Computed values

We ran HSE06 on MoNb4SSe9 [R3m] and found that its maximum magnitude of the atomic-sphere moment μ(Nb) is 0.59 Bohr magnetons.